HgIn2PbCl4 (C2/m), (010) surface, 10.8 Å film / GAM / valence band maximum below the vacuum level: 5.05 eV